Computed values

crystal; case; method; remark; result
OH-terminated amorphous HfO2 (6.7 OH nm⁻²); "reaction O-[C6H15Si]* + HfCp(NMe2)3 → O-Hf(C5H5)(NMe2)2* + [C6H15Si]NMe2 (HfCp(NMe2)3 = (cyclopentadienyl)tris(dimethylamido)hafnium) at a full inhibitor layer of butyl(dimethylamino)dimethylsilane (bound by SiMe2(nBu)(NMe2) + H* → SiC6H15* + C2H7N; 2.5 per nm²), in-plane cell area 1.19 nm², pressure of the gas 10 Pa"; transition-state theory on HSE06-D3(BJ)//r2SCAN+rVV10; "not checked against measurements; from a constrained structure, not a true saddle; one patch of a glass that a learned potential made; with estimated vibrations"; "Arrhenius activation energy Ea with the adsorbed state as initial state, T = 250 °C 4.50 eV; log10 of the rate constant from the adsorbed state in s⁻¹ at 250 °C -35.2; log10 of the reaction probability at 250 °C -47.5"
alpha-cristobalite SiO2 (101) surface, single silanol coverage 4.9 /nm²; "reaction O-AlMe2* + N2H4 → O-AlMe(NHNH2)* + CH4 (co-reactant's ligand exchange; following O-H* + AlMe3 → O-AlMe2* + CH4; the grafted Al is bonded to one O and one OH of the surface), 1.63 nm² surface cell"; ωB97M-V//r2SCAN+rVV10 with a CCSD(T) cluster correction; not checked against measurements; "adsorption energy of the reactant before it reacts (negative values mean binding) -1.10 eV; reaction energy to the adsorbed product state, referenced to the separated reactants, before desorption -0.61 eV"
amorphous oxide with a metal composition of In:Ga:Zn = 2:1:2; O atom (bonded to 2 In and 2 Zn at 1.93 to 2.22 Å), no defects, quench #3; HSE06 on r2SCAN geometries; "such values missed their lab check; a learned potential made the glass"; ¹⁷O C_Q -1.51 MHz
clean RuAl(110) slab; Cl atom (bonded to S, and to Ru of the surface) of intact adsorbed SOCl2, 1.00 nm⁻² coverage; r2SCAN+rVV10; "partly dissociated, with a bond stretched by over 18%; at best metastable, as a reacted form is lower"; "Cl-S bond distance 2.42 Å; length of the Cl-Ru bond to the substrate 2.39 Å; Δz above the uppermost heavy atom of the adsorbate-free surface 2.4 Å"
free-standing defect-free H-phase MoS2 monolayer with one Ti adatom, at 6% biaxial tensile strain; as adsorbed; r2SCAN+rVV10; -; "Bader partial charge of titanium 1.34 e; minimum Ti–S separation 2.42 Å; minimum Ti–Mo separation 2.90 Å"
a free-standing (100) film of 8 cation layers cut from non-polar orthorhombic (Pbcn) ZrO2; indexed on a 5.0 × 5.6 × 5.2 Å cell, bare; one-shot HSE06 on r2SCAN+rVV10 orbitals and geometries; "not checked against measurements; the Pbcn crystal isn't quite a minimum; it may have no barrier to the lower form; only metastable"; "γ_surf (mean of both faces) 1.98 J m⁻²; excess energy over the monoclinic bulk crystal (space group P21/c) 558.5 meV per cation"
Al(CH3CH(CH2)CH3)F2* → Al(CH3CH(CH2)CH3)F* + F* on the Al/Ir-terminated IrAl(110) surface; -; optB88-vdW//rev-vdW-DF2; this method puts whole depositions too far uphill; ΔE_rxn (species adsorbed separately) 0.74 eV
amorphous TiO2 with 4.1 OH per nm², carrying the product of Mo(CO)6 → Mo(CO)5* + CO; reaction Mo(CO)5* + H2 → Mo(CO)5(H2) (which leaves the surface), 1.46 nm² cell, gas at 10 Pa; transition-state theory on r2SCAN+rVV10; "not checked against measurements; one patch of a glass that a learned potential made"; "log10 of the site-normalized net reaction rate in s⁻¹ at 150 °C, with competing channels neglected -4.8; log10 of the site-normalized net reaction rate in s⁻¹ at 250 °C, with competing channels neglected -3.2; log10 of the site-normalized net reaction rate in s⁻¹ at 350 °C, with competing channels neglected -2.0; log10 of the site-normalized net reaction rate in s⁻¹ at 450 °C, with competing channels neglected -1.2"
bare Mo(110); reaction Mo(NMe2)4 → Mo(NMe2)3* + NMe2* (Mo(NMe2)4 = tetrakis(dimethylamido)molybdenum), 1.12 nm² cell; r2SCAN+rVV10; other bonds change too; Bader atomic charge of the N atom taking part in the reaction, at the transition state -1.15 e
a-InGaZnO4 obtained at a quenching rate of 3 K ps⁻¹; "In atom (bonded to 5 O; to 6 O without the defect; 2.27 Å from the defect) at an O vacancy (charge +2; the missing O was bonded to 3 In; nearest metals In at 2.3 Å, In at 2.6 Å, In at 2.7 Å, Ga at 2.8 Å and Ga at 3.1 Å)"; LAK on r2SCAN geometries; "such values missed their lab check, which had only other elements; a learned potential made the glass; the sign means little, as η is near 1"; ¹¹⁵In quadrupole coupling C_Q (eQV_zz/h) -226 MHz
O3 on free-standing graphene; coverage 0.77 × 10¹⁴ cm⁻², molecular state; r2SCAN+rVV10; -; "nearest nonbonded approach of adsorbate O to surface C 3.01 Å; largest O-O bond length change upon adsorption 0.024 Å"
surface decomposition of SiFI2* to SiFI* + I* on the Si termination of TiSi2(111) in the C54 phase; -; rev-vdW-DF2; this method missed its lab check; barrier height from the adsorbed reactant to the transition state 0.09 eV
tetragonal (P4mm) PbZr0.5Ti0.5O3(001) sandwiched between SrO-terminated SrMoO3(001) electrodes under short-circuit conditions; 17 cation planes thick, ending in (Zr,Ti)O2, ordered alloy, cubic perovskite SrMoO3 strained to fit the film, abrupt single-domain model, planes counted from the interface that the polarization points away from; r2SCAN+rVV10; not checked against measurements; "out-of-plane polar off-centering of cations relative to anions in cation plane 13 0.29 Å; out-of-plane polar off-centering of cations relative to anions in cation plane 14 0.39 Å; out-of-plane polar off-centering of cations relative to anions in cation plane 15 0.27 Å; out-of-plane polar off-centering of cations relative to anions in cation plane 16 0.35 Å; out-of-plane polar off-centering of cations relative to anions in cation plane 17 0.17 Å"
vacant N site near the interface of Si3N4 on both polar faces of Al0.25Ga0.75N; 1.2 Å into the amorphous Si3N4 from interface 1, the metal face, (0001), of Al0.25Ga0.75N against Si3N4, at a site bonded to 1 Ga + 2 Si; HISS; "one site in one model; a metastable level in HSE06; the same calculation in HSE06 missed its lab check"; "E(+3/+2) − EV, with EV of Al0.25Ga0.75N 1.80 eV; E(+2/+1) − EV, with EV of Al0.25Ga0.75N 1.09 eV"
the gas-phase dissociative electron attachment e⁻ + Hf(NEtMe)4 → Hf(NEtMe)3 + NEtMe⁻; -; PBE0-D3(BJ)//ωB97X-D3(BJ); not checked against measurements; thermochemical onset at 0 K 3.44 eV
wurtzite AlN containing 16.7 at.% lutetium relative to total cations; (0001) film, +1% epitaxial strain, one Al40Lu8N48 SQS supercell, single-domain state; r2SCAN+rVV10; this method missed its lab check; substrate-clamped piezoelectric constant d33,f in the out-of-plane direction 7.78 pm/V
Ne–Co pair (neutral atoms, isolated); lowest state identified, atoms colliding head-on, vs. initial relative kinetic energy; scalar-relativistic PBE0; not checked against measurements; "classical turning point at 1 eV 1.894 Å; classical turning point at 3 eV 1.580 Å; classical turning point at 10 eV 1.303 Å; classical turning point at 30 eV 1.073 Å; classical turning point at 100 eV 0.818 Å; classical turning point at 300 eV 0.594 Å"
3R-molybdenum(IV) sulfide; Si_{Mo}; r2SCAN+rVV10; -; "shortest Si–S separation, defect charge 0 2.21 Å; Si off-site displacement, q = 0 0.48 Å"
the gas-phase reaction AlH2Br → AlHBr + H; -; a collision-limit estimate on PBE0-D3(BJ) with Lindemann falloff; not checked against measurements; log10 of the upper limit to the rate constant in s⁻¹ at 300 °C in 100 Pa of N2 -17.6
clean W(110); "reaction MoCl5 → MoCl5* (between the inhibitors) at a full inhibitor layer of hexanethiol (bound by HexSH → C6H13S* + ½ H2; 6.1 per nm²), less one molecule per cell,, 1.48 nm² supercell"; rev-vdW-DF2//r2SCAN+rVV10; "not checked against measurements; the inhibitors move aside, over an unknown barrier; the reference layer relaxed to a lower form; the top may be a constrained point on the way into the layer"; apparent activation energy relative to the separated reactants -0.04 eV
hydrogenated amorphous silicon carbonitride (SiCN:H) with 39% H (modelled as Si36N22C28H54); reaction Si-N + CH3OH → Si-OCH3 + H-N of one molecule with one Si-N bond, at one 1.75 Å bond picked for a low transition state, with the attacked Si bonded to 1 H and 3 N, and the leaving N to 3 Si at angles of 113° and 122° to the bond, with the molecule beside it, before it reacts; r2SCAN+rVV10; the glass is a bond-switching model; "internuclear distance r between the attacked silicon and the leaving nitrogen 1.75 Å; distance between the attacked Si and the O of the molecule 5.36 Å; d(O_molecule–H_transferred) 0.97 Å; distance d(N–H) between the leaving and transferred atoms 5.90 Å"
clean Ru(0001); "reaction Ru(dmbd)(CO)3 → C9H9O3Ru* + H* (by C-H scission; Ru(dmbd)(CO)3 = tricarbonyl(2,3-dimethylbutadiene)ruthenium), in-plane cell area 1.01 nm², pressure of the gas 10 Pa"; transition-state theory on optB88-vdW//r2SCAN+rVV10; "r2SCAN+rVV10 missed its lab check on sticking probabilities; with estimated vibrations"; log10 of the rate constant from the adsorbed state in s⁻¹ at 250 °C 10.6
aqueous ligand substitution [Ge(OH)5]⁻ + C2H4O2 → [Ge(C2H3O2)(OH)4]⁻ + H2O; ligand, in any protonation state: acetate; r2SCAN-D4/SMD//B3LYP-D4 with 12 explicit outer waters; not checked against measurements, and ωB97M-V/SMD's mean absolute error on binding constants is 1.8 log units; common logarithm of the reaction equilibrium constant at 25 °C 3.3
amorphous Si3N4 with 4.3×10¹⁴ cm⁻² NH2 and 4.3×10¹⁴ cm⁻² NH; "dimethylbis(methylcyclopentadienyl)hafnium adsorbed on a full inhibitor layer of acetic acid (bound by AcOH + NH2* → C2H3O2* + NH3; 4.3 per nm²), in-plane cell area 1.16 nm², pressure of the gas 10 Pa"; transition-state theory on HSE06-D3(BJ)//r2SCAN+rVV10; "not checked against measurements; one patch of a glass that a learned potential made; the slab has a lower form; with estimated vibrations"; lg θeq for molecular adsorption at 250 °C, with no reactions considered -5.9
tetragonal (P42/nmc) Hf0.5Zr0.5O2 with Ga on 12.5% of the cation sites and compensating vacancies on 3.12% of the O sites; stress-free, one quasi-random Hf14Zr14Ga4O62 cell; r2SCAN+rVV10; "not checked against measurements; the tetragonal cell is distorted, and is tetragonal only on average"; average high-frequency dielectric constant ε∞ 4.79
the gas-phase reaction YCp2(OtBu) → YCp2 + OtBu; -; a collision-limit estimate on ωB97M-V//PBE0-D3(BJ); not checked against measurements; "log10 of the upper limit to the high-pressure-limit rate constant (s⁻¹) at 200 °C -35.5; log10 of the upper limit to the high-pressure-limit rate constant (s⁻¹) at 300 °C -25.9; log10 of the upper limit to the high-pressure-limit rate constant (s⁻¹) at 400 °C -19.2"
orthorhombic-phase (100) HfO2 on top of a-SiO2; model's 7 O atoms bonded to one Hf and one Si in the amorphous SiO2 in a stack; PBEsol on HSE06 geometries; "atoms' shifts narrowly missed their lab check; one small model of the interface; includes this model's interface dipole"; "mean initial-state O 1s binding-energy shift (relative to the mean line inside the orthorhombic HfO2) -0.78 eV; lowest initial-state O 1s binding-energy shift (relative to the mean line inside the orthorhombic HfO2) -1.09 eV; highest initial-state O 1s binding-energy shift (relative to the mean line inside the orthorhombic HfO2) -0.22 eV"
gas-phase dissociation Nb(NtBu)Br → NbBr + NtBu; -; ωB97M-V//ωB97X-D3(BJ); not checked against measurements; bond dissociation energy (BDE) at 0 K 5.31 eV
gaseous CoO(OH)2; name: dihydroxooxocobalt; CCSD(T)//ωB97X-D3(BJ); not checked against measurements; "vertical ionization energy 10.76 eV; vertical EA 2.20 eV; adiabatic electron affinity (EA_a) 3.11 eV; negative-ion vertical detachment energy 4.03 eV"
relaxed (1 1 0) fault (1/2[1 -1 1] APB → R ≈ [0.7 -0.7 0.5]) in the CsCl-type phase of NiAl; -; DFT-PBEsol; "not checked against measurements; it slid to another displacement vector as it relaxed"; APB energy 0.516 J m⁻²
tetragonal rutile stannic oxide; Zn_{i}; DFT-r2SCAN; -; Q_Bader(Zn), q = +2 1.29 e
Kr–Pb pair (neutral atoms, isolated); for the lowest-energy unrestricted determinant found; scalar-relativistic r2SCAN; -; "mean-square total spin ⟨S²⟩ at a distance of 2.4 Å 2.01; mean-square total spin ⟨S²⟩ at a distance of 2.6 Å 2.01; mean-square total spin ⟨S²⟩ at a distance of 2.8 Å 2.01; mean-square total spin ⟨S²⟩ at a distance of 3 Å 2.01; mean-square total spin ⟨S²⟩ at a distance of 3.25 Å 2.01"